crystal	space group	system	theory	remark	result
SbAsTa2O8	Pnn2	-	DFT-LDA	doubtful: it includes the strain energy of another functional's geometry	E_mix (ref. AsTaO4 and SbTaO4, both Pnna) -5.070 meV/atom
In2O3	Pbcn	(100) surface, 12.0 Å film	GGA-PBEsol	-	γ_surf 1.16 J m-2
In2Ga3AlAsP5	P1	-	DFT-LDA	-	orientationally averaged effective hole mass (harmonic average) 0.186 m_0; E_mix (ref. In2Ga3AlAs6 and In2Ga3AlP6, both C2) 3.842 meV/atom
SiGe2N4 (010) surface	P21/m	6.0 Å thin film	HSE06@PBE	-	calculated minimum direct band gap 2.671 eV